Computed values

compound, case, theory, remark, result
reaction Ru(C6H6)(chd)* → Ru(chd)* + C6H6* on Ru(10-15), "chd: 1,3-cyclohexadiene", harmonic transition-state theory on r2SCAN+rVV10//rev-vdW-DF2, "the same calculation in rev-vdW-DF2 missed its lab check on barriers; an adsorbate's ring lies on the surface, and has nearly left its metal; no saddle, as the path falls straight to the products", log10 of the forward rate constant in s⁻¹ (200 °C) 11.1; log10 of the forward rate constant in s⁻¹ (300 °C) 11.5; log10 of the forward rate constant in s⁻¹ (400 °C) 11.8
amorphous oxide of In and Zn in the atomic ratio 1:3, "O atom (neighbours Zn at 2.01 Å (which has 4 O), Zn at 2.02 Å (4 O), In at 2.17 Å (5 O), In at 2.36 Å (5 O); 2.58 Å from the defect) at an O vacancy (charge +2; the missing O was bonded to 2 In and 2 Zn; nearest metals In at 2.4 Å, In at 2.5 Å, Zn at 2.5 Å, Zn at 2.9 Å and Zn at 2.9 Å), broadening = 1 eV, energy calibrated to expt. ZnO peak", LAK with a full core hole on r2SCAN geometries, not checked against measurements; a learned potential made the glass, peak cross-section of the O K-edge absorption (1st of 3 peaks) 1.11 Mb; peak cross-section of the O K-edge absorption (2nd of 3 peaks) 0.82 Mb; peak cross-section of the O K-edge absorption (3rd of 3 peaks) 0.38 Mb